Simulation summary

Y-Ir-Pd-Ga compound Y2IrPd3Ga4 in P-4m2, no. 115; r2SCAN meta-GGA; shortest Pd–Ga bond length 2.44 Å; shortest Ir–Ga bond length 2.49 Å; shortest Y–Ga bond length 3.18 Å